Simulation summary

| formula | symmetry | case | theory | remark | result | expt. |
|---|---|---|---|---|---|---|
| B1 indium nitride | - | - | DFT-PBEsol | - | DOS within ~0.4 eV of EF 0.027 states/eV per atom | - |
| Ta2V3Si | P63/mmc | (10-10) surface, 4.2 Å film | PET-OMat-S (machine-learned potential) | - | surface formation energy 2.7 J m⁻² | - |
| rhombohedral antimony triiodide | - | - | PBE+D3(BJ) | - | calculated electronic band gap 2.0 eV | band gap = 2.3 eV |
| Ga2In3P4As | Cm, monoclinic | neutral As_P defect (site 3 of 4), 30-atom cell, from the pure elements | MACE-MPA-0 (machine-learned potential) | - | E_form 0.1 eV | - |
| tetragonal tin monoxide | - | neutral V_Sn defect, under -0.75% of biaxial strain in the (001) plane, 32-atom cell, O-rich | DFT (LDA) | doubtful: it includes the strain energy of another functional's geometry | E_form -0.6 eV | - |
| ScCdInO4 | R3m | (11-20) surface, 3.4 Å film | PBE0 | - | calculated electronic band gap 4.3 eV | - |
| Si3GeO8 | C2, monoclinic | - | DFT-PBE | - | reciprocal of the direction-averaged inverse hole effective mass 2.414 m₀; enthalpy of mixing ΔH_mix from the P41212 end members SiO2 and GeO2 7.026 meV per atom | - |
| NaKH2SeS | Pm, monoclinic | - | DFT-r2SCAN | - | effective mass of electrons 0.38 m₀ | - |
| Sn4Cu3Au | C2/m, monoclinic | (010) surface, 4.3 Å film | DFT-PBE | - | DOS within ~0.2 eV of EF 0.412 states/eV per atom | - |
| BaTi2Sb2S | P4/mmm | neutral Ba vacancy, 24-atom cell, from the pure elements | DFT-PBEsol | - | E_form 3.0 eV | - |
| Al2Ga3InN6 | Cm, monoclinic | - | DFT-r2SCAN | - | calculated largest eigenvalue gap in the neighborhood of the Fermi level 2.257 eV; calculated gap between the highest occupied and lowest unoccupied levels 2.257 eV | - |
| CuAuHf4 | C2/m, monoclinic | (100) surface, 11.4 Å film | revPBE | doubtful: it includes the strain energy of another functional's geometry | surface formation energy 2.8 J m⁻² | - |
| ZnHgSSe | Pmm2 | Al substituting for Hg, 1 in 8 | DFT-r2SCAN | doubtful | substitutional energy -1.2 eV | - |
| Sn2SeS3 | P-3m1 | sheet, 2 layers | PBE+D3(BJ) | - | cleavage energy 0.4 J m⁻² | - |
| ZrSSe | Imma, orthorhombic | - | SCAN | - | calculated electronic band gap 0.4 eV | ZrSSe (P-3m1): band gap = 1.46 eV (single crystal, n-type, approximate) |
| GaIn3As2N2 | Pm, monoclinic | - | DFT-PBEsol | - | average distance from N to its 4 nearest neighbors 2.157 Å; average distance from As to its 4 nearest neighbors 2.563 Å | - |
| BiLiCl6 | R-3, rhombohedral | Ni_Li defect, 1 in 4 | WC | doubtful: it includes the strain energy of another functional's geometry | substitutional energy 1.8 eV | - |
| RuMo | P-6m2, hexagonal | W_Mo defect, 1 in 18 | rev-vdW-DF2 | - | DOS within ~0.4 eV of EF 0.943 states/eV per atom | - |
| cubic SbNa3 | - | (110) surface, 10.7 Å film | DFT-r2SCAN | - | ionization potential 3.4 eV | SbNa3 (P63/mmc): ionisation energy = 3.1 eV (film, effective photoemission threshold of photocathode) |
| MoSSe | - | neutral Se_S defect in a sheet, 36-atom cell | DFT-PBEsol | doubtful | CBM depth below vacuum 4.3 eV | - |
| BiRb3 | P63/mmc, hexagonal | (0001) surface, 17.4 Å film | DFT (LDA) | - | DOS within ~0.2 eV of EF 0.157 states/eV per atom | - |
| Pb4S3Se | R-3m, rhombohedral | - | PET-MAD-S 1.6 (machine-learned potential) | - | formation enthalpy -0.7 eV/atom | - |
| CuLaGe | P63/mmc, hexagonal | - | DFT-PBEsol | - | mean atomic volume 21 Å^3/atom | - |
| AlGa4InN6 | P3m1, trigonal | neutral Al_Ga defect (site 1 of 4), 36-atom cell | DFT-PBEsol | - | calculated largest eigenvalue gap in the neighborhood of the Fermi level 1.028 eV; calculated gap between the highest occupied and lowest unoccupied levels 1.028 eV | - |